Computed values

Sr2MgGe2O7 (P-421m), holes by r2SCAN + SOC (remark: The holes are so heavy that they may hop rather than move in bands, which the calculation assumes) → highest power factor over relaxation time (300 K) 15 ×10¹⁰ W/(m K² s), highest power factor over relaxation time (600 K) 16 ×10¹⁰ W/(m K² s), highest power factor over relaxation time (900 K) 14 ×10¹⁰ W/(m K² s)
GaAuMgCa (Cmc2_1) by DFT-r2SCAN → field gradient Vzz (Au) 23.5 ×10²¹ V/m², field gradient's asymmetry (Au) 0.14, quadrupole coupling size (Au) 311 MHz, highest NQR line (Au) 156 MHz